compound  space group  case  method  remark  result
Li$_6$F$_5$Br  P2/m  at 6 GPa  rev-vdW-DF2  doubtful  hole conductivity effective mass (directional harmonic mean) 0.556 m_0
Pb2ZrTiO6  P4/mmm  at 12 GPa  PBEsol  -  calculated band gap 1.59 eV